Simulation summary

Sr4SnSiO8 (space group F222)
functional: PBEsol+D3(BJ)
remark: doubtful: it includes the strain energy of another functional's geometry
enthalpy of mixing ΔH_mix from the Fddd end members Sr2SiO4 and Sr2SnO4: 21.83 meV atom⁻¹